DFT results

compound & symmetry & method & volume per atom [Å3/atom] \\
\hline
CaBi2ZrO6 & R-3 & HISS & 15.3 \\